Relaxed structures from a DFT study of an As dangling bond (backed by one As, one Ga and one In) near the interface of Al2O3 on As-terminated In0.5Ga0.5As(001)

They can include metastable forms and reference structures, such as a clean host or a free molecule. Learned potentials proposed many of the starting structures, and made any amorphous part.

A reaction's end (Al58As56Ga24H6In24O82), relaxed in r2SCAN:
250
Lattice="11.849 0 0 0 11.7451 0 -0.5169 -0.4714 31.2563" pbc="T T T"
As 7.893 2.311 0.172
As 4.083 4.719 0.181
As 1.124 0.903 0.253
As 8.077 7.682 0.266
As 10.584 4.77 0.387
H 5.169 5.765 0.392
As 0.545 6.47 0.47
As 3.57 9.363 0.624
As 9.198 9.739 1.102
Ga 8.493 0.35 1.558
In -0.027 2.788 1.589
In 5.813 8.611 1.56
Ga 2.714 11.444 1.59
In 5.659 3.008 1.684
Ga 2.553 5.712 1.865
Ga 8.98 5.878 1.879
In 11.568 8.563 1.94
As 4.177 1.255 3.01
As 10.105 1.388 3.118
As 7.549 9.972 3.091
As 7.364 4.393 3.152
As 4.162 7.135 3.169
As 1.395 10.087 3.241
As 1.472 4.077 3.319
As 10.143 7.143 3.588
Ga 8.718 2.836 4.59
Ga 2.82 8.611 4.638
In 11.603 11.544 4.644
In 5.803 11.67 4.591
Ga 2.897 2.657 4.693
In 5.695 5.696 4.715
In -0.048 5.569 4.834
Ga 8.722 8.607 4.882
As 1.44 1.231 6.108
As 7.414 1.318 6.092
As 4.227 10.11 6.056
As 4.191 4.149 6.186
As 10.065 4.183 6.193
As 7.286 7.148 6.224
As 1.506 7.166 6.183
As 10.091 10.123 6.232
In 11.719 2.712 7.617
Ga 2.826 5.662 7.622
Ga 8.705 5.691 7.641
Ga 2.832 11.542 7.582
Ga 8.731 11.598 7.638
In 5.798 2.712 7.652
In 11.719 8.611 7.654
In 5.738 8.671 7.668
As 4.175 1.251 9.097
As 10.104 1.282 9.095
As 1.435 4.228 9.076
As 7.36 4.226 9.114
As 4.162 7.136 9.085
As 10.073 7.16 9.101
As 1.483 10.091 9.09
As 7.36 10.146 9.102
Ga 2.807 2.762 10.533
Ga 8.756 2.77 10.544
In 5.735 5.69 10.59
In 11.651 5.659 10.565
Ga 2.804 8.577 10.561
Ga 8.72 8.667 10.57
In -0.136 11.56 10.557
In 5.781 11.573 10.627
As 1.417 1.348 11.999
As 7.39 1.371 12.035
As 1.388 7.133 12.012
As 7.331 7.19 12.015
As 4.207 10.011 12.008
As 10.11 10.127 12.041
As 4.147 4.198 12.058
As 10.099 4.167 12.064
Ga 2.819 -0.191 13.316
Ga 8.679 5.676 13.417
Ga 8.792 -0.054 13.489
Ga 2.695 5.63 13.489
In -0.166 8.618 13.518
In -0.143 2.75 13.619
In 5.814 2.809 13.574
In 5.778 8.602 13.616
As 4.155 1.217 14.801
As 1.439 10.226 14.819
As 4.024 7.077 14.935
As 9.987 7.111 14.876
As 7.439 10.244 14.893
As 1.407 4.216 15.149
As 7.332 4.394 15.064
As 10.141 1.31 15.157
Ga 2.865 8.832 16.264
Ga 8.801 8.752 16.323
In 5.653 -0.223 16.378
Ga 2.794 2.486 16.429
Ga 8.711 2.91 16.481
In 11.539 5.756 16.49
In 5.532 5.694 16.596
In -0.074 11.484 16.633
As 0.774 7.946 17.498
As 6.595 7.957 17.508
H 8.435 0.314 17.756
As 2.129 0.553 17.809
As 7.328 1.35 17.781
As 4.56 3.495 17.771
As 4.67 9.58 17.85
As 10.658 9.433 17.934
As 9.977 4.501 18.236
H 1.104 7.663 18.95
Al 2.999 3.972 19.442
O 9.612 -0.257 19.74
O 1.395 4.68 19.735
O 6.865 5.913 19.821
Al -0.173 3.751 19.856
Al 6.91 7.863 19.91
O -0.005 1.963 19.962
Al 8.621 5.723 19.965
Al 1.568 1.061 20.105
Al 7.468 1.758 20.215
O 6.934 9.639 20.174
O 4.537 0.385 20.289
O 8.764 7.498 20.398
Al 10.406 1.038 20.505
O 9.143 2.332 20.516
O 3.811 5.192 20.546
Al 8.333 10.68 20.534
O 2.739 2.513 20.644
Al 5.632 10.851 20.631
Al 4.502 1.995 20.749
O 6.103 2.82 20.701
Al 5.464 5.771 20.879
O 7.132 0.181 20.968
Al 2.111 5.872 21.028
O 5.442 7.541 21.081
O 1.134 -0.105 21.313
O 2.613 7.549 21.394
O 11.132 3.901 21.563
O 8.738 4.966 21.585
O 0.368 6.413 21.589
Al 9.832 8.258 21.666
O -0.331 8.915 21.862
O 9.104 9.873 21.901
Al 9.344 3.332 22.005
Al 4.121 8.349 21.997
O 4.718 10.067 21.997
O 10.5 0.716 22.274
O 6.243 5.151 22.399
Al 1.058 7.871 22.398
Al 0.613 10.431 22.415
O 4.412 2.691 22.483
Al 6.183 3.349 22.459
O 1.978 4.789 22.479
O 7.795 2.562 22.633
Al 0.174 5.005 22.62
Al 2.701 3.222 22.73
Al 7.939 5.902 22.911
O 9.266 7.183 22.994
O 1.904 9.411 23.037
Al 11.41 1.805 23.344
O 1.216 2.458 23.28
Al 9.706 10.821 23.274
O 10.109 2.981 23.647
Al 4.784 11.007 23.567
O 5.889 0.78 23.742
O 4.082 7.749 23.696
O 11.377 10.738 23.874
O 8.452 0.033 24.029
Al 7.481 1.503 24.024
O 3.526 0.553 24.083
O 1.212 7.291 24.093
O 6.122 3.191 24.31
O 11.423 5.172 24.305
O 7.078 7.026 24.253
Al 4.628 1.975 24.411
O 8.337 4.853 24.361
O 6.11 10.022 24.35
O 9.001 9.449 24.547
O 3.209 3.333 24.584
Al 8.786 7.726 24.638
Al 2.555 8.594 24.556
Al 5.368 7.214 24.766
O 3.746 10.004 24.824
Al 9.962 4.249 24.887
O -0.01 1.395 25.009
Al 7.67 10.477 24.989
Al 6.682 4.701 25.07
Al 1.496 2.425 25.185
O 5.094 5.508 25.227
Al 0.82 6.042 25.331
Al -0.175 -0.278 25.493
Al 2.987 -0.255 25.634
O 7.89 1.689 25.821
Al 3.599 4.648 25.77
O 2.496 5.947 25.928
O 1.363 10.763 25.898
O 9.556 7.007 25.981
Al 5.263 9.882 25.978
O 2.442 1.352 26.247
O 4.922 2.015 26.233
O 0.979 3.769 26.194
O 5.293 8.117 26.288
O 2.223 8.475 26.305
O 9.863 3.437 26.444
O 10.34 0.066 26.577
O 6.995 10.3 26.6
Al 9.501 1.622 26.699
Al 6.539 2.404 26.707
O 6.815 4.167 26.722
O 0.311 6.686 26.931
O 4.352 11.156 26.866
Al 10.631 7.598 27.206
O 11.171 9.278 27.221
Al 1.13 9.622 27.336
O 3.513 3.9 27.415
Al 2.175 7.043 27.443
Al 3.478 2.089 27.485
Al 1.083 3.71 27.947
Al 5.219 7.664 28.024
O 3.844 6.574 28.234
Al 9.68 3.784 28.269
Al 6.759 4.902 28.324
Al 7.589 10.129 28.269
Al 10.592 10.687 28.316
O 0.523 11.175 28.321
O 6.827 2.119 28.388
O 9.321 2.052 28.441
O 6.595 6.632 28.405
O 8.29 8.58 28.435
O 8.866 -0.429 28.49
O 1.822 2.186 28.568
O 11.341 4.191 28.646
O 1.803 8.478 28.642
Al 4.707 11.293 28.627
O 8.462 4.987 28.745
O 1.703 5.318 28.699
O 4.712 9.195 28.75
O 10.321 6.837 28.802
O 4.39 1.415 28.878
Al 3.606 4.939 28.93
Al 8.436 6.954 29.047
O 6.447 11.276 29.062
Al 7.931 0.915 29.152
O 5.397 4.192 29.2
O 2.991 11.074 29.227
Al 1.567 0.5 29.284
Al -0.075 5.829 29.254
Al 5.598 2.445 29.642
Al 3.086 9.303 29.56
O 10.483 9.981 29.945
H 10.946 10.546 30.587
H 0.13 8.981 30.706
H 0.722 8.764 31.123

A reaction's end (Al58As56Ga24H6In24O82), relaxed in r2SCAN:
250
Lattice="11.849 0 0 0 11.7451 0 -0.5169 -0.4714 31.2563" pbc="T T T"
As 1.015 0.657 0.237
As 7.981 1.998 0.212
As 4.162 4.628 0.184
As 10.701 4.694 0.438
H 5.252 5.665 0.407
As 8.316 7.565 0.36
As 0.714 6.369 0.534
As 3.593 9.318 0.584
As 9.75 9.601 0.713
In 0.022 2.638 1.603
In 5.856 8.604 1.63
Ga 2.746 11.395 1.611
In 5.8 2.844 1.652
Ga 8.584 11.668 1.73
Ga 2.667 5.588 1.925
In 11.81 8.482 1.94
Ga 9.133 5.747 1.978
As 4.177 1.241 3.023
As 10.125 1.297 3.13
As 7.421 4.316 3.149
As 4.212 7.095 3.199
As 7.327 10.098 3.224
As 1.462 4.017 3.341
As 1.482 10.062 3.317
As 10.213 7.203 3.57
Ga 8.735 2.74 4.607
In 5.717 11.589 4.65
Ga 2.911 2.641 4.703
In 5.763 5.646 4.717
Ga 2.868 8.571 4.704
In 11.647 11.533 4.677
In -0.065 5.555 4.835
Ga 8.708 8.675 4.798
As 1.471 1.216 6.143
As 7.367 1.285 6.107
As 4.217 4.134 6.188
As 10.063 4.146 6.187
As 1.513 7.12 6.197
As 7.329 7.16 6.183
As 4.186 10.086 6.162
As 10.094 10.111 6.224
In -0.125 2.7 7.62
Ga 2.846 5.635 7.63
Ga 8.715 5.682 7.621
In 11.714 8.588 7.643
Ga 2.807 11.515 7.642
Ga 8.719 11.589 7.623
In 5.811 2.702 7.672
In 5.766 8.638 7.673
As 4.178 1.241 9.116
As 10.099 1.27 9.089
As 1.445 4.208 9.083
As 7.364 4.234 9.117
As 4.171 7.119 9.091
As 10.075 7.142 9.1
As 1.448 10.067 9.12
As 7.373 10.127 9.106
Ga 2.811 2.746 10.544
Ga 8.758 2.765 10.534
In 11.657 5.644 10.559
In 5.736 5.679 10.601
Ga 2.803 8.561 10.561
Ga 8.725 8.653 10.572
In -0.159 11.552 10.569
In 5.788 11.556 10.625
As 1.41 1.336 12.003
As 7.393 1.364 12.029
As 1.388 7.118 12.014
As 7.331 7.182 12.021
As 4.204 10.001 12.008
As 4.146 4.188 12.068
As 10.1 4.158 12.062
As 10.1 10.116 12.055
Ga 2.814 -0.201 13.314
Ga 8.681 5.668 13.413
Ga 8.783 -0.059 13.489
Ga 2.692 5.622 13.491
In -0.165 8.609 13.515
In -0.145 2.743 13.617
In 5.818 2.798 13.569
In 5.774 8.596 13.615
As 4.152 1.212 14.797
As 1.435 10.218 14.82
As 4.018 7.072 14.938
As 9.984 7.107 14.874
As 7.429 10.244 14.895
As 7.33 4.389 15.062
As 10.136 1.307 15.157
As 1.401 4.213 15.151
Ga 2.858 8.826 16.264
Ga 8.796 8.75 16.314
In 5.639 -0.23 16.377
Ga 2.791 2.487 16.417
Ga 8.705 2.905 16.475
In 11.535 5.758 16.487
In 5.529 5.689 16.59
In -0.083 11.481 16.625
As 0.763 7.948 17.503
As 6.586 7.957 17.498
H 8.426 0.31 17.757
As 2.12 0.557 17.792
As 7.32 1.348 17.777
As 4.553 3.494 17.774
As 10.646 9.434 17.931
As 4.659 9.575 17.852
As 9.964 4.519 18.239
H 1.089 7.662 18.955
Al 2.985 3.986 19.429
O 9.626 -0.224 19.748
O 1.384 4.701 19.735
O 6.855 5.926 19.817
O -0.022 2.006 19.948
Al -0.191 3.789 19.863
Al 6.902 7.881 19.893
Al 8.61 5.736 19.955
Al 1.547 1.1 20.063
Al 7.463 1.776 20.202
O 6.936 9.66 20.158
O 4.542 0.399 20.295
O 8.752 7.513 20.387
Al 10.4 1.082 20.51
O 9.127 2.366 20.525
O 3.8 5.205 20.536
Al 8.338 10.7 20.508
O 2.723 2.526 20.622
Al 5.644 10.875 20.634
Al 4.487 2.015 20.734
O 6.099 2.829 20.704
Al 5.451 5.789 20.865
O 7.145 0.199 20.97
Al 2.109 5.881 21.021
O 5.434 7.561 21.066
O 1.086 -0.064 21.262
O 2.61 7.566 21.365
O 11.133 3.906 21.593
O 8.721 4.984 21.581
O 0.369 6.429 21.587
Al 9.824 8.274 21.646
O -0.331 8.937 21.808
O 9.1 9.895 21.885
Al 9.323 3.359 22.025
Al 4.114 8.379 21.97
O 4.747 10.084 22.011
O 10.463 0.788 22.295
Al 1.062 7.91 22.344
Al 0.616 10.45 22.347
O 6.22 5.169 22.392
O 4.39 2.711 22.471
Al 6.167 3.359 22.456
O 1.975 4.805 22.483
Al 0.177 5.032 22.631
O 7.788 2.578 22.657
Al 2.69 3.237 22.743
Al 7.906 5.931 22.891
O 9.261 7.19 22.97
O 1.929 9.462 22.972
Al 9.699 10.857 23.239
Al 11.379 1.895 23.341
O 1.211 2.46 23.301
Al 4.796 11.032 23.574
O 5.875 0.807 23.715
O 10.09 3.069 23.69
O 4.064 7.769 23.667
O 11.383 10.743 23.807
Al 7.463 1.496 24.021
O 8.46 0.031 24.074
O 3.525 0.57 24.093
O 1.185 7.404 24.058
O 7.061 7.076 24.227
O 6.082 3.213 24.298
O 11.435 5.238 24.312
Al 4.626 1.997 24.424
O 8.287 4.896 24.353
O 6.134 10.091 24.4
Al 2.558 8.639 24.521
O 9.055 9.434 24.531
O 3.191 3.335 24.6
Al 8.81 7.707 24.627
Al 5.346 7.218 24.726
O 3.755 10.013 24.813
Al 9.936 4.389 24.91
O -0.068 1.417 25.007
Al 7.726 10.428 25.03
Al 6.633 4.711 25.057
Al 1.491 2.409 25.199
O 5.041 5.526 25.209
Al 0.722 6.246 25.316
Al -0.167 -0.275 25.388
Al 3.003 -0.254 25.631
O 7.862 1.717 25.818
Al 3.528 4.682 25.763
O 2.378 5.942 25.91
O 9.625 6.924 25.919
O 1.344 10.782 25.897
Al 5.306 9.86 25.994
O 2.449 1.337 26.264
O 4.94 2.024 26.252
O 0.938 3.664 26.252
O 5.249 8.095 26.261
O 2.231 8.487 26.284
O 9.834 3.503 26.439
O 10.281 0.06 26.469
Al 9.522 1.703 26.549
O 7.122 10.056 26.64
O 6.787 4.21 26.713
Al 6.542 2.439 26.772
O 4.398 11.161 26.824
O 0.255 6.829 26.926
O 11.153 9.324 27.234
Al 10.445 7.659 27.325
Al 1.122 9.595 27.3
O 3.494 3.923 27.405
Al 2.096 7.046 27.441
Al 3.477 2.124 27.488
Al 1.069 3.656 27.972
Al 5.169 7.607 27.973
Al 10.62 10.874 27.995
O 3.786 6.556 28.205
O 8.755 8.369 28.191
O 9.365 1.923 28.323
Al 9.677 3.709 28.284
Al 6.754 4.934 28.32
Al 7.748 9.907 28.332
O 6.614 6.685 28.417
O 0.473 11.198 28.353
Al 4.76 -0.29 28.539
O 6.923 2.268 28.465
O 1.858 2.166 28.613
O 1.786 8.533 28.636
O 6.543 -0.315 28.701
O 11.336 4.071 28.709
O 8.468 4.944 28.743
O 1.666 5.285 28.705
O 4.691 9.154 28.732
O 9.045 11.09 28.757
O 4.453 1.495 28.861
Al 3.588 4.929 28.944
O 10.425 6.705 28.897
Al 7.946 0.843 29.099
Al 8.574 6.82 29.111
O 5.392 4.244 29.197
O 3.036 11.13 29.16
Al 1.569 0.501 29.334
Al -0.047 5.688 29.379
Al 3.075 9.361 29.544
Al 5.65 2.504 29.709
H 5.885 9.336 29.671
O 6.873 9.339 29.869
H 7.058 8.493 30.349
H 9.64 9.311 30.528

A reaction's end (Al58As56Ga24H6In24O82), relaxed in r2SCAN:
250
Lattice="11.849 0 0 0 11.7451 0 -0.5169 -0.4714 31.2563" pbc="T T T"
As 7.977 2.352 0.09
As 0.936 0.758 0.243
As 4.112 4.708 0.166
As 10.638 4.772 0.319
As 0.593 6.508 0.313
As 8.103 7.614 0.294
H 5.195 5.749 0.424
As 3.5 9.368 0.595
As 9.094 9.679 1.341
Ga 8.658 0.389 1.365
In 5.728 8.46 1.522
In 11.807 2.762 1.564
In 5.691 2.968 1.64
Ga 2.663 11.449 1.585
Ga 2.513 5.7 1.8
Ga 9.032 5.821 1.857
In 11.643 8.468 1.952
As 4.193 1.223 2.971
As 10.083 1.362 3.119
As 7.384 4.353 3.123
As 4.107 7.072 3.162
As 7.413 9.725 3.188
As 1.478 4.041 3.274
As 1.387 10.066 3.253
As 10.181 7.074 3.584
In 5.853 11.6 4.51
Ga 2.903 2.621 4.649
Ga 8.693 2.797 4.594
Ga 2.818 8.585 4.644
In 11.571 11.503 4.639
In 5.693 5.643 4.68
In -0.026 5.501 4.83
Ga 8.712 8.473 4.907
As 4.248 10.085 6.026
As 1.439 1.192 6.074
As 7.391 1.274 6.078
As 4.184 4.108 6.161
As 10.067 4.131 6.186
As 7.271 7.05 6.249
As 1.505 7.124 6.176
As 10.063 10.06 6.211
Ga 2.834 11.504 7.55
In -0.126 2.661 7.603
In 5.787 2.671 7.635
Ga 2.827 5.622 7.609
In 5.732 8.63 7.65
In 11.708 8.571 7.638
Ga 8.716 11.552 7.616
Ga 8.703 5.618 7.655
As 4.163 1.212 9.081
As 10.098 1.233 9.075
As 1.431 4.187 9.061
As 7.349 4.168 9.117
As 4.159 7.098 9.073
As 10.066 7.118 9.091
As 1.48 10.054 9.065
As 7.351 10.104 9.089
Ga 2.8 2.724 10.52
Ga 8.752 2.718 10.535
Ga 2.797 8.543 10.544
In -0.139 11.519 10.539
In 11.647 5.619 10.552
In 5.732 5.654 10.581
Ga 8.713 8.628 10.558
In 5.772 11.536 10.611
As 1.406 1.315 11.987
As 7.381 1.33 12.026
As 10.09 4.13 12.05
As 4.14 4.163 12.046
As 1.382 7.099 11.998
As 7.323 7.156 12.008
As 4.196 9.979 11.997
As 10.102 10.093 12.027
Ga 2.811 11.527 13.307
Ga 8.673 5.641 13.406
Ga 8.784 -0.088 13.478
Ga 2.688 5.597 13.476
In -0.174 8.586 13.502
In -0.152 2.719 13.609
In 5.809 2.779 13.563
In 5.769 8.574 13.605
As 4.146 1.194 14.793
As 1.423 10.2 14.805
As 4.014 7.047 14.922
As 9.977 7.085 14.863
As 7.428 10.22 14.886
As 10.127 1.283 15.149
As 1.394 4.191 15.137
As 7.322 4.367 15.058
Ga 2.855 8.81 16.242
Ga 8.788 8.726 16.31
In 5.643 -0.243 16.374
Ga 2.782 2.466 16.418
Ga 8.698 2.883 16.479
In 11.529 5.737 16.481
In 5.524 5.675 16.589
In -0.089 11.461 16.622
As 0.76 7.93 17.49
As 6.577 7.947 17.498
H 8.419 0.297 17.771
As 2.111 0.536 17.794
As 7.312 1.335 17.793
As 4.533 3.488 17.774
As 4.644 9.56 17.831
As 10.641 9.413 17.924
As 9.964 4.503 18.237
H 1.091 7.644 18.943
Al 2.976 3.995 19.44
O 1.377 4.713 19.75
O 9.626 -0.225 19.755
O 6.845 5.938 19.816
Al -0.188 3.784 19.877
Al 8.602 5.739 19.944
Al 6.897 7.887 19.901
O -0.014 1.998 19.962
Al 1.549 1.081 20.075
Al 7.463 1.779 20.228
O 6.927 9.665 20.17
O 4.544 0.386 20.299
O 8.757 7.517 20.369
Al 10.401 1.081 20.52
O 9.136 2.369 20.519
O 3.793 5.217 20.538
Al 8.339 10.7 20.52
O 2.718 2.519 20.61
Al 4.479 2.006 20.728
O 6.084 2.831 20.694
Al 5.646 10.874 20.679
Al 5.443 5.799 20.87
O 7.148 0.199 20.993
Al 2.102 5.891 21.048
O 5.437 7.567 21.094
O 1.117 -0.093 21.279
O 2.619 7.555 21.458
O 11.132 3.919 21.597
O 8.712 4.988 21.567
O 0.366 6.435 21.632
Al 9.838 8.264 21.636
O -0.324 8.925 21.869
O 9.114 9.881 21.881
Al 9.325 3.37 22.018
Al 4.132 8.359 22.047
O 4.73 10.08 22.038
O 10.479 0.792 22.298
Al 6.156 3.368 22.445
O 6.217 5.174 22.387
Al 0.633 10.44 22.384
O 4.38 2.701 22.465
O 1.971 4.794 22.487
Al 1.056 7.883 22.451
O 7.776 2.577 22.617
Al 0.177 5.027 22.661
Al 2.686 3.234 22.759
Al 7.898 5.933 22.882
O 9.245 7.192 22.95
O 1.907 9.435 23.063
O 1.203 2.458 23.323
Al 9.711 10.823 23.252
Al 11.364 1.897 23.368
Al 4.775 11.025 23.602
O 5.87 0.8 23.719
O 10.075 3.076 23.683
O 4.095 7.782 23.758
O 11.393 10.776 23.834
O 8.441 0.005 24.006
Al 7.476 1.478 23.968
O 3.512 0.576 24.094
O 1.192 7.342 24.167
O 6.074 3.226 24.277
O 8.289 4.894 24.329
O -0.391 5.208 24.347
O 7.072 7.075 24.265
Al 4.619 2.005 24.404
O 6.106 10.063 24.405
O 9.037 9.431 24.547
O 3.199 3.369 24.592
Al 8.816 7.7 24.612
Al 2.563 8.617 24.592
Al 9.93 4.402 24.914
Al 5.382 7.271 24.857
O 3.735 10.029 24.868
Al 6.64 4.725 25.04
Al 7.7 10.448 25.005
O -0.097 1.471 25.064
Al 1.483 2.469 25.209
O 5.072 5.551 25.251
Al -0.171 -0.241 25.422
Al 0.771 6.128 25.447
Al 2.989 -0.215 25.652
O 7.903 1.714 25.74
Al 3.57 4.692 25.785
O 9.706 6.889 25.841
O 1.339 10.819 25.939
O 2.48 6.007 26.001
Al 5.284 9.924 26.037
O 4.924 2.046 26.218
O 1.014 3.812 26.219
O 2.427 1.39 26.259
O 2.205 8.505 26.347
O 9.862 3.502 26.433
O 5.336 8.174 26.383
O 10.236 0.043 26.454
Al 9.536 1.714 26.538
O 7.086 10.277 26.634
Al 6.556 2.402 26.66
O 6.832 4.152 26.664
O 4.39 11.266 26.831
O 0.262 6.706 27.117
O 11.151 9.322 27.17
Al 10.346 7.719 27.275
Al 1.094 9.613 27.32
O 3.531 3.925 27.428
Al 3.503 2.104 27.493
Al 2.259 7.098 27.528
Al 1.167 3.736 27.965
O 8.735 8.417 27.978
Al 10.554 10.84 27.975
Al 5.369 7.822 28.202
O 9.395 1.92 28.321
O 6.908 2.132 28.332
Al 9.742 3.71 28.294
Al 6.817 4.851 28.268
O 6.709 6.574 28.274
O 3.943 6.678 28.343
Al 7.67 9.895 28.29
O 0.379 11.222 28.361
Al 4.686 -0.427 28.602
O 1.836 2.204 28.596
O -0.446 4.193 28.608
O 4.443 9.371 28.639
O 8.499 4.882 28.742
O 1.796 5.359 28.679
O 1.693 8.532 28.683
O 10.288 6.785 28.842
O 8.992 11.062 28.764
O 6.5 -0.414 28.945
O 4.437 1.443 28.873
Al 3.694 4.993 28.935
Al -0.011 5.923 28.945
Al 8.439 6.888 28.983
Al 7.933 0.806 29.078
O 5.453 4.195 29.179
O 2.884 11.206 29.194
Al 1.464 0.564 29.316
O 6.661 8.774 29.284
Al 5.68 2.449 29.592
Al 2.94 9.438 29.564
H 6.139 9.315 29.887
H 10.74 9.027 30.03
H 10.986 9.657 30.359
